Simulation summary

- C5H15NO6P2 (#2): r²SCAN+rVV10 elastic constant (C11) 42.2 GPa, elastic constant (C12) 3.0 GPa, elastic constant (C13) 9.1 GPa, elastic constant (C22) 38.1 GPa, elastic constant (C23) 9.8 GPa, elastic constant (C33) 23.6 GPa
- CrTiO4 (#12): r²SCAN+U elastic constant (C11) 318 GPa, elastic constant (C12) 129 GPa, elastic constant (C13) 114 GPa, elastic constant (C22) 321 GPa, elastic constant (C23) 113 GPa, elastic constant (C33) 394 GPa
- BaAu(HF2)F4 (#2): r²SCAN nearest neighbours (H–F) 1.14 Å, nearest neighbours (Au–F) 1.93 Å, nearest neighbours (Ba–F) 2.69 Å
- KHg(SO4)2 (#147): r²SCAN net spin moment (with spin-orbit coupling) 0.99 μB per formula unit